Simulation summary

Compound & Space group & Functional & Remark & Result & measured \\
\hline
CuNi$_2$Mn$_3$P$_6$O$_{24}$ & P1 & r2SCAN+U & - & local magnetic moment on Cu 0.80 Bohr magnetons & - \\
WK$_3$S$_4$ & Pnma & r2SCAN+rVV10 & - & distance to the convex hull 0.0 meV/atom; cohesive energy E$_c$ 4.09 eV atom⁻¹; crystallographic density D$_x$ 3.19 g/cm3; formation energy per atom including spin-orbit coupling -1.150 eV atom⁻¹ & - \\
NaRb$_2$I$_3$ & Immm & r2SCAN+rVV10 shifted to the HSE06 gap & - & n$_∞$ 1.74; ε$_{inf}$ 3.04; refractive index n (λ = 589 nm) 1.79; long-wavelength Δn 0.006; birefringence value (Δn) at λ = 589 nm 0.007; constringence 26 & - \\
Na$_3$PuO$_6$H$_2$ & Fdd2 & r²SCAN & - & volume 12.5 Å^3/atom & - \\
Zn4MnSe5 & R3m & r²SCAN & - & second-order elastic constant C$_{11}$ 103 GPa; second-order elastic constant C$_{12}$ 43.3 GPa; second-order elastic constant C$_{13}$ 38.7 GPa; second-order elastic constant C$_{33}$ 114 GPa; second-order elastic constant C$_{44}$ 21.8 GPa; second-order elastic constant C$_{14}$ -8.8 GPa & - \\
TmPdAl & Pnma & r²SCAN & - & Tm 5d PDOS at E$_F$ (states/eV/Tm atom) 0.50; Pd 4d PDOS at E$_F$ (states/eV/Pd atom) 0.12; Al 3p PDOS at E$_F$ (states/eV/Al atom) 0.37 & - \\
CuCaSrGe$_2$Si & Fmmm & r²SCAN & metallic, and in good metals electrons carry most of the heat & K/G 1.30; compressional wave velocity 5.34 km s⁻¹; v$_t$ 3.29 km s⁻¹; v$_m$ 3.63 km s⁻¹; θ$_D$ 384 K; minimum lattice thermal conductivity 0.84 W m-1 K-1 & - \\
InY$_3$Na$_4$O$_8$ & R-3m & r²SCAN & - & average net Bader charge per Na atom 0.86 e; average net Bader charge per Y atom 2.16 e; average net Bader charge per In atom 1.85 e; average net Bader charge per O atom -1.47 e & - \\
AlRu$_4$Mn$_3$ & Pmmm & r²SCAN & - & ρ × λ (worst axis) 17.9 ×10⁻¹⁶ Ω m²; transport spin polarisation 25 % & - \\
La$_3$Se$_5$ & P6$_3$/mcm & r2SCAN+rVV10 & - & mean Bader basin volume V$_{Bader}$ of La 21.0 Å^3; mean Bader basin volume V$_{Bader}$ of Se 30.1 Å^3 & - \\
TiNbGa2 & P4/mmm & r²SCAN & metallic, and in good metals electrons carry most of the heat & Wiedemann–Franz estimate of κ$_e$ at T = 300 K 42 W m-1 K-1; K/G 2.15; compressional wave velocity 5.64 km s⁻¹; v$_t$ 3.02 km s⁻¹; v$_m$ 3.38 km s⁻¹; θ$_D$ 400 K; minimum lattice thermal conductivity 1.0 W m-1 K-1 & - \\
Ba2V3F12 & P-1 & HSE06 & - & max abs(m) in V atomic spheres 1.88 Bohr magnetons & - \\
Cr$_3$NiY$_4$O$_{12}$ & P-1 & r2SCAN+U & - & second-order elastic constant C$_{11}$ 303 GPa; second-order elastic constant C$_{12}$ 155 GPa; second-order elastic constant C$_{13}$ 124 GPa; second-order elastic constant C$_{22}$ 322 GPa; second-order elastic constant C$_{23}$ 135 GPa; second-order elastic constant C$_{33}$ 330 GPa & - \\
K$_3$FeC$_6$N$_6$ & P2$_1$/c & r²SCAN & - & distance to the convex hull 118 meV/atom; cohesive energy E$_c$ 5.29 eV atom⁻¹; crystallographic density D$_x$ 1.88 g/cm3 & K3FeC6N6 (monoclinic, P21/c): density = 1.85 g/cm³ (298 K) \\
AuCu$_2$Rh & P4/mmm & r²SCAN & - & EFG tensor eigenvalue V$_{zz}$ for Rh -3.25 ×10²¹ V/m²; η$_Q$(Rh) 0.00; EFG tensor eigenvalue V$_{zz}$ for Cu -0.57 ×10²¹ V/m²; η$_Q$(Cu) 0.00; absolute value of the nuclear quadrupole coupling constant of copper 3.02 MHz; Cu NQR frequency ν$_{NQR}$ (highest line) 1.51 MHz & - \\
Ga$_2$Sc$_8$Ge & C2/m & r²SCAN & - & volume 21.7 Å^3/atom & - \\